Computed values

The reaction O-H* + Si(OH)(OtBu)3 → O-Si(OH)(OtBu)2* + tBuOH (Si(OH)(OtBu)3 = tris(tert-butoxy)(hydroxy)silane) on model SiOCH: methylated a-SiO2, 2.8 Si-CH3 nm⁻², 1.4 OH nm⁻² (in-plane cell area 1.45 nm²) was studied in optB88-vdW//r²SCAN+rVV10 (remark: not checked against measurements; one patch of a glass that a learned potential made; the slab may have a lower form), where its energy of the adsorbed products relative to the separated reactants equals -1.44 eV, its overall energy change of reaction from isolated reactants to isolated products equals -0.69 eV, its reaction energy between isolated reactants and isolated products, surface annealed equals -0.88 eV and its ΔE_des (gaseous product) equals 0.75 eV.
Within r2SCAN, the carbon-hydrogen pair (C_O–H_i) in monoclinic HfO2 (charge +3, at a 3-fold site of O, C1 symmetry, atom: the defect's H, with 1 C and 2 Hf as neighbours) is found to have an on-site force constant along the stiffest axis (all other atoms fixed) of 34.9 eV/Å², an on-site force constant along the intermediate principal axis (all other atoms fixed) of 5.74 eV/Å², a smallest eigenvalue of the on-site force-constant matrix with all other atoms held fixed of 4.44 eV/Å² and a H − D isotopic difference in harmonic zero-point vibrational energy (ZPVE) of 95 meV.